Computed values

Task: estimate the r2SCAN+rVV10 result for the reaction [C3H4F3S]* + HfCl4 → Cl* + [C3H4F3S]HfCl3 at a full inhibitor layer of CF3C2H4SH (bound by CF3C2H4SH → C3H4SF3* + ½ H2; 6.1 per nm²) on bare tungsten(110) (1.48 nm² cell) (remark: not checked against measurements; a structure isn't fully relaxed; from a constrained structure, not a true saddle).
Answer: ETS − E(separated reactants) 4.29 eV and activation barrier from the adsorbed state 4.65 eV

Task: estimate the rev-vdW-DF2//r2SCAN+rVV10 result for the reaction [C6H4FN]H* + Hf(NMe2)4 → [C6H4FN]Hf(NMe2)3* + HNMe2 (Hf(NMe2)4 = tetrakis(dimethylamido)hafnium) at a full inhibitor layer of FC6H4NH2 (bound by FC6H4NH2 + OH* → C6H5NF* + H2O; 3.3 per nm²) on amorphous HfO2 with 6.7×10¹⁴ OH/cm² (1.19 nm² cell) (remark: not checked against measurements; an unconfirmed saddle; one patch of a glass that a learned potential made; other bonds change too).
Answer: ETS − E(separated reactants) 0.32 eV and activation barrier from the adsorbed state 1.07 eV

Task: estimate the rev-vdW-DF2//r2SCAN+rVV10 result for the reaction Ru(acac)2(CO)2 → C12H13O6Ru* + H* (by C-H scission; Ru(acac)2(CO)2 = bis(acetylacetonato)dicarbonylruthenium) on bare cobalt(0001) (1.47 nm² cell) (remark: r2SCAN+rVV10 missed its lab check on barriers; a higher saddle may lie on the way; an unconfirmed saddle).
Answer: ETS − E(separated reactants) -1.49 eV

Task: estimate the rev-vdW-DF2//r2SCAN+rVV10 result for the reaction Ru(tmm)(CO)3 → Ru(tmm)(CO)2* + CO* (Ru(tmm)(CO)3 = tricarbonyl(trimethylenemethane)ruthenium) at a full inhibitor layer of imidazole (bound by imidazole → C3H3N2* + ½ H2; 6.1 per nm²) on bare copper(111) (1.48 nm² cell) (remark: not checked against measurements; a higher saddle may lie on the way; a surface atom is drawn up, over an unknown barrier; from a constrained structure, not a true saddle).
Answer: ETS − E(separated reactants) 2.25 eV, activation barrier from the adsorbed state 2.64 eV and TS energy on the inhibited surface relative to that on the uninhibited surface, each at its best site 2.30 eV

Q: What does rev-vdW-DF2//r2SCAN+rVV10 give for the reaction N-H* + Hf(NMe2)4 → N-Hf(NMe2)3* + HNMe2 (Hf(NMe2)4 = tetrakis(dimethylamido)hafnium) at a full inhibitor layer of pinacolborane (bound by HBpin + H* → BC6H12O2* + H2; 1.7 per nm²), less one molecule per cell, on amorphous Si3N4 surface with 4.3 NH2 nm⁻² and 4.3 NH nm⁻² (1.16 nm² cell) (remark: not checked against measurements; its edge-sharing tetrahedra may be unusually reactive; one patch of a glass that a learned potential made; the slab has a lower form)?
A: The ETS − E(separated reactants) is -0.79 eV, the TS energy on the inhibited surface relative to that on the uninhibited surface, each at its best site is -0.15 eV, the reaction energy from the separated reactants to the adsorbed products is -0.93 eV and the ΔE_rxn (separated reactants → separated products) is -0.48 eV.

Task: estimate the rev-vdW-DF2//r2SCAN+rVV10 result for the reaction O-H* + HfCl4 → O-HfCl3* + HCl at a full inhibitor layer of bis(dimethylamino)dimethylsilane (bound by SiMe2(NMe2)2 + H* → SiC4H12N* + C2H7N; 1.4 per nm²), less one molecule per cell, on Cu2O(100) with 5.6×10¹⁴ cm⁻² bridging OH (copper native oxide model) (1.43 nm² cell) (remark: not checked against measurements; from a constrained structure, not a true saddle; the true top may be higher).
Answer: ETS − E(separated reactants) -0.83 eV, activation barrier from the adsorbed state 0.60 eV and TS energy on the inhibited surface relative to that on the uninhibited surface, each at its best site -0.32 eV

Task: estimate the r2SCAN+rVV10 result for the reaction O-H* + Ir(MeCp)(chd) → O-Ir(MeCp)(chd·H)* (Ir(MeCp)(chd) = (1,3-cyclohexadiene)(methylcyclopentadienyl)iridium) at a full inhibitor layer of (dimethylamino)trimethylsilane (bound by SiMe3(NMe2) + H* → SiC3H9* + C2H7N; 2.8 per nm²) on amorphous SiO2 with 4.1 OH per nm² (1.45 nm² cell) (remark: not checked against measurements; from a constrained structure, not a true saddle; one patch of a glass that a learned potential made; the slab has a lower form).
Answer: ETS − E(separated reactants) 4.93 eV, activation barrier from the adsorbed state 5.56 eV and TS energy on the inhibited surface relative to that on the uninhibited surface, each at its best site 5.00 eV

Q: What does rev-vdW-DF2//r2SCAN+rVV10 give for the reaction MoF6 → MoF5* + F* on Mo(110) surface covered by half a monolayer of oxygen on triply coordinated sites in a (2×1) pattern (1.12 nm² cell) (remark: r2SCAN+rVV10 missed its lab check on barriers; from a constrained structure, not a true saddle; its electronic state is in doubt)?
A: The ETS − E(separated reactants) is -1.00 eV.

Task: estimate the r2SCAN+rVV10 result for the reaction Hf(NMe2)4 → Hf(NMe2)3* + NMe2* (Hf(NMe2)4 = tetrakis(dimethylamido)hafnium) at a full inhibitor layer of aniline (bound by aniline → C6H6N* + ½ H2; 3.9 per nm²), less one molecule per cell, on distorted cubic TaN(100), bare (1.54 nm² cell) (remark: not checked against measurements; a structure isn't fully relaxed; from a constrained structure, not a true saddle; its electronic state is in doubt; the ideal slab's distortion is peculiar to this cell; the true top may be higher).
Answer: ETS − E(separated reactants) 2.19 eV, activation barrier from the adsorbed state 3.39 eV and TS energy on the inhibited surface relative to that on the uninhibited surface, each at its best site 5.52 eV

Task: estimate the optB88-vdW//r2SCAN+rVV10 result for the reaction Ru(EtCp)2 → C14H17Ru* + H* (by C-H scission; Ru(EtCp)2 = bis(ethylcyclopentadienyl)ruthenium) at a full inhibitor layer of chlorotrimethylsilane (bound by SiMe3Cl → SiC3H8Cl* + ½ H2; 2.5 per nm²), less one molecule per cell, on bare ruthenium(0001) (1.57 nm² cell) (remark: not checked against measurements; the inhibitors move aside, over an unknown barrier).
Answer: ETS − E(separated reactants) -0.24 eV, activation barrier from the adsorbed state 0.41 eV, TS energy on the inhibited surface relative to that on the uninhibited surface, each at its best site 1.43 eV and reaction energy from the separated reactants to the adsorbed products -0.84 eV

Q: What does r2SCAN+rVV10 give for the reaction [C4H9S]* + Si2Cl6 → Cl* + [C4H9S]Si(SiCl3)Cl2 at a full inhibitor layer of butanethiol (bound by BuSH → C4H9S* + ½ H2; 5.6 per nm²) on clean TiN(100) surface (1.78 nm² cell) (remark: not checked against measurements; the reference layer relaxed to a lower form; the top may be a constrained point on the way into the layer)?
A: The ETS − E(separated reactants) is 3.11 eV.

Q: What does HSE06-D3(BJ)//r2SCAN+rVV10 give for the reaction Ru(PhEt)(Et-chd) → Ru(PhEt)* + Et-chd (Ru(PhEt)(Et-chd) = (1-ethyl-1,4-cyclohexadiene)(ethylbenzene)ruthenium) on bare amorphous Al2O3 (1.11 nm² cell) (remark: r2SCAN+rVV10 missed its lab check on barriers; a higher saddle may lie on the way; a lower path may exist; crowded by its periodic images; one patch of a glass that a learned potential made; the saddle may be that of another motion)?
A: The ETS − E(separated reactants) is -0.19 eV.